Calculated properties

When Fe2Co2Al3Si in P4/mmm (uniaxially strained by +2% along [001], zero transverse strain) is calculated with r²SCAN, the magnetic moment per atom is 0.22 μB per atom.
We ran LDA (VWN) on Ti4CoCu in P4/mmm and found that its magnetic moment per atom is 0.00 μB per atom.
We ran r²SCAN+SOC on SmCo2P2 in I4/mmm (ε_[001] = +1.6%, uniaxial) (remark: doubtful: the cells may be in different spin or electronic states, so their differences needn't come from the stated change) and found that its magnetic moment per atom is 1.40 μB per atom.
We ran GGA-PBEsol on WCoNi2Ge2 in P4mm (using the WPdNi2Ge2 cell parameters) and found that its magnetic moment per atom is 0.24 μB per atom.
When UPt2Sn in P6_3/mmc ((0001) in-plane biaxial strain of +2.4%, no out-of-plane cell relaxation) is calculated with HSE, the magnetic moment per atom is 0.56 μB per atom.
We ran r²SCAN on Co4P6N12S in I-43m (remark: not the ground state) and found that its magnetic moment per atom is 0.52 μB per atom.
When VSnTeS2Se in Cm (using the NbSnTeS2Se cell parameters) is calculated with r²SCAN+rVV10, the magnetic moment per atom is 0.19 μB per atom.
We ran LDA on Mn2O3 in R-3 ((0001) in-plane biaxial strain of -3%, no out-of-plane cell relaxation) and found that its magnetic moment per atom is 1.57 μB per atom.
We ran GGA-PBEsol on Ca2CoO3 in Immm (using the Ca2MnO3 cell parameters) and found that its magnetic moment per atom is 0.00 μB per atom.
When Fe10CoPd in C2/m (+2% uniaxial strain along [010], other dimensions held) is calculated with r²SCAN, the magnetic moment per atom is 2.50 μB per atom.
When PuB2C in R-3m (+4.5% biaxial strain in the (10-10) plane, other dimensions held) is calculated with GGA-PBEsol, the magnetic moment per atom is 1.20 μB per atom.
We ran GGA-PBEsol on Zn2SbV3O8 in R-3m (remark: not the ground state) and found that its magnetic moment per atom is 0.42 μB per atom.
We ran r²SCAN on PtFe4Ni3 in C2 (uniaxially strained by +4.5% along [100], zero transverse strain) and found that its magnetic moment per atom is 1.78 μB per atom.
We ran PBEsol+SOC on Mn2OsSi in F-43m and found that its magnetic moment per atom is 0.51 μB per atom.
When Co2InAg3Ru4 in Amm2 (using the Co2InAg3Cu4 cell parameters) is calculated with GGA-PBEsol, the magnetic moment per atom is 0.11 μB per atom.
We ran r²SCAN on VHg5Ag2 in I4/mmm and found that its magnetic moment per atom is 0.41 μB per atom.
We ran HSE06+D3(BJ) on SrVI4 in P2/m and found that its magnetic moment per atom is 0.50 μB per atom.
We ran r²SCAN-L on kagome FeGe (ε_[0001] = +1.5%, uniaxial) and found that its magnetic moment per atom is 0.92 μB per atom. Experiment gives unstrained FeGe (B20, P213) a saturation moment per atom of 0.5 μB (bulk, field-saturated helimagnet).
We ran CAM-B3LYP on Cs2CaMn2Te4 in C2/m and found that its magnetic moment per atom is 0.00 μB per atom.
When Fe4CoSn2 in R-3m is calculated with r²SCAN, the magnetic moment per atom is 1.59 μB per atom.
We ran r²SCAN on Ni8AgAu in P2/m and found that its magnetic moment per atom is 0.58 μB per atom.
We ran GGA-PBEsol on Hf3VCo4 in P4/mmm (ε_biax = +1% in the (001) plane) and found that its magnetic moment per atom is 0.52 μB per atom.
We ran GGA-PBEsol on RuCoCuAl in P4mm (+4.5% shear strain between [001] and [110]) and found that its magnetic moment per atom is 0.40 μB per atom.
When Ca2CrO4 in I4/mmm ([110]–[001] shear strain: +4.5%) is calculated with LDA, the magnetic moment per atom is 0.26 μB per atom.
We ran GGA-PBEsol on CrZr2NbN4 in I-4m2 (ferromagnetic) and found that its magnetic moment per atom is 0.35 μB per atom.
We ran HSEsol on FePt3 in I4/mmm and found that its magnetic moment per atom is 1.18 μB per atom. In the lab, FePt3 (disordered, Fm-3m) shows a saturation moment per atom of 1 μB (disordered by plastic deformation, 24.9 at.% Fe).
We ran GGA-PBEsol on Co4Ga in I4/m and found that its magnetic moment per atom is 1.04 μB per atom.
When Co5Ni in Cmmm (+1.6% uniaxial strain along [100]) is calculated with HSEsol, the magnetic moment per atom is 1.72 μB per atom.
We ran AM05 on PdNiF6 in R-3 (spiral order, spins rotating in 90° steps) and found that its magnetic moment per atom is 0.00 μB per atom. As measured, PdNiF6 (LiSbF6 type, R-3) has a saturation moment per atom of 0.177 μB (4.2 K, magnetization vs 1/H).
We ran WC on CrCu2 in I4/mmm and found that its magnetic moment per atom is 0.00 μB per atom.
We ran HSE on CoMn2TaO6 in P1 and found that its magnetic moment per atom is 0.20 μB per atom.
We ran r²SCAN on TiFe2Al in P4/mmm and found that its magnetic moment per atom is 0.24 μB per atom. Measurements on TiFe2Al (phase not stated) find a saturation moment per atom of 0.0275 μB (4.2 K).